First-principles data

## La3B2C2As2 (space group C2/m)
MACE-MPA-0 (machine-learned potential) results
wavenumber of the lowest-lying optical phonon at the Brillouin zone centre (negative if imaginary): 60.79 cm⁻¹

## KHCl2 (space group P21/m)
BEEF-vdW results
average electron effective mass: 0.51 m₀

## MnVZr2Ge2 (space group P-4m2, #115)
r2SCAN meta-GGA results
remark: doubtful
compression modulus: 126 GPa

## beta-germanium(IV) nitride, sheared by +3.6% between the [1-100] and [11-20] axes
r2SCAN meta-GGA results
strain energy per atom: 3.919 meV/atom
shear stress σs: 2.802 GPa